Computed values

formula & symmetry & theory & result \\
\hline
HfZrSeS5 & Pm & r²SCAN+rVV10 & b-axis hole effective mass 0.32 m₀; a-axis hole mass m$_{h}$,a 2.4 m₀; hole effective mass m$_{h}$* normal to the (001) plane 4.7 m₀ \\
Rb2GeTeSe2 & C2/m & r²SCAN+rVV10 & b-axis hole effective mass 0.84 m₀; effective hole mass along the crystallographic c axis 1.3 m₀; hole effective mass perpendicular to the bc plane 2.8 m₀ \\
monoclinic PSe & P2$_{1}$/c & r²SCAN+rVV10 & hole effective mass at 4° from the normal to the ab plane 3.2 m₀; b-axis hole effective mass 3.9 m₀; m* of holes at 4° from the a-axis 5.0 m₀ \\
RbNaTiBr6 & P312 & r²SCAN+rVV10 & hole eff. mass (ab plane) 25 m₀; effective hole mass along the crystallographic c axis 13 m₀ \\
ordered Rb0.5Na0.5YCl4 & P2/m, #10 & r²SCAN+rVV10 & b-axis hole effective mass 4.7 m₀; m*$_{h}$ (5° off [101]) 7.0 m₀; m*$_{h}$ (8° off [10$\bar{1}$]) 28 m₀ \\
rhombohedral Ba$_{8}$Te$_{4}$Se$_{3}$S & R$\bar{3}$m & r²SCAN+rVV10 & hole eff. mass (ab plane) 0.71 m₀; effective hole mass along the crystallographic c axis 1.1 m₀ \\
triclinic MgV$_{3}$S$_{6}$O$_{24}$ & P1 & r²SCAN+U & m* of holes at 5° from the a-axis 14 m₀; hole mass 5° off the (010) normal 43 m₀ \\
Tb4Si2O7S3 & I41/amd & r²SCAN & hole eff. mass (ab plane) 6.3 m₀; effective hole mass along the crystallographic c axis 3.6 m₀ \\
rhombohedral SrFeTiP$_{3}$O$_{12}$ & R3c & r²SCAN+U & hole eff. mass (ab plane) 1.9 m₀; effective hole mass along the crystallographic c axis 7.9 m₀ \\
alpha-CaZn$_{2}$P$_{2}$O$_{8}$ & - & r²SCAN & hole effective mass at 36° from the normal to the ab plane 2.9 m₀; valence-band hole effective mass at an angle of 30° to the reciprocal axis a* 10 m₀; hole effective mass at 41° from the b axis 17 m₀ \\
triclinic C$_{10}$H$_{9}$N$_{3}$O$_{4}$ & P$\bar{1}$ & r²SCAN+rVV10 & m*$_{h}$ (12° off [1$\bar{1}$0]) 5.1 m₀; hole effective mass at 15° from the normal to the ab plane 11 m₀; m*$_{h}$ (20° off [110]) 46 m₀ \\
monoclinic PmPr$_{2}$Cs$_{3}$S$_{6}$ & C2/m & r²SCAN+rVV10 & b-axis hole effective mass 0.80 m₀; a-axis hole mass m$_{h}$,a 0.81 m₀; hole effective mass m$_{h}$* normal to the (001) plane 3.9 m₀ \\
monoclinic PaLiI$_{6}$ & C2 & r²SCAN+rVV10 & b-axis hole effective mass 0.73 m₀; m*$_{h}$ (10° off [101]) 1.0 m₀; m*$_{h}$ (10° off [10$\bar{1}$]) 7.8 m₀ \\
tetragonal SnIn$_{2}$CdBr$_{6}$ & P4mm & r²SCAN+rVV10 & hole eff. mass (ab plane) 0.62 m₀; effective hole mass along the crystallographic c axis 0.21 m₀ \\
monoclinic NaZn(CO$_{3}$)(OH) & Pc & r²SCAN & effective hole mass along the crystallographic c axis 1.4 m₀; b-axis hole effective mass 3.7 m₀; hole effective mass perpendicular to the bc plane 28 m₀ \\
Mo2Br8Cl & C2/m & r²SCAN+U+rVV10 & b-axis hole effective mass 1.1 m₀; a-axis hole mass m$_{h}$,a 1.8 m₀ \\